DFT results

## hexagonal GST124 [R-3m], (10-11) surface plane, film 7.5 angstroms in thickness
DFT-PBE results
specific surface energy: 0.2 J m-2

## AuGe2SbTe5 [P3m1], Pb(Sb), 1 of 4 replaced
rev-vdW-DF2 results
density of electronic states g(E) within roughly 0.4 eV on either side of the Fermi level: 0.510 states/eV per atom